{"compound": "LaLu₅IrSe₂", "space_group": "#38", "method": "GGA-PBEsol", "elastic Debye temperature [K]": 202.6}